HSE predicts that an O vacancy near the interface of amorphous Al2O3 on amorphous In3GaZn2O8 (0.1 Å into the amorphous In3GaZn2O8 from interface 1, at a site bonded to 1 Al + 1 Ga + 1 In) (remark: one site in one model; one charge is only metastable; the glass itself may hold the carrier; a lower structure may be missing; this method missed its lab check) has a thermodynamic transition level ε(+2/0) relative to the valence band maximum of amorphous In$_{3}$GaZn$_{2}$O$_{8}$ of 3.05 eV, a conduction band minimum of amorphous In$_{3}$GaZn$_{2}$O$_{8}$ minus the (+2/0) charge transition level of -0.79 eV, a thermodynamic transition level ε(+2/0) relative to the valence band maximum of amorphous Al$_{2}$O$_{3}$ of 2.87 eV and a conduction band minimum of amorphous Al$_{2}$O$_{3}$ minus the (+2/0) charge transition level of 2.56 eV.
HSE gives an O vacancy near the interface of amorphous HfO2 on amorphous In3GaZn2O8 (2.9 Å into the amorphous In3GaZn2O8 from interface 1) (remark: one site in one model; one charge is only metastable; the glass itself may hold the carrier; includes a wider rearrangement of the stack; a lower structure may be missing; this method missed its lab check) a thermodynamic transition level ε(+2/+1) relative to the valence band maximum of amorphous In$_{3}$GaZn$_{2}$O$_{8}$ of 2.88 eV and a thermodynamic transition level ε(+2/0) relative to the valence band maximum of amorphous In$_{3}$GaZn$_{2}$O$_{8}$ of 2.60 eV.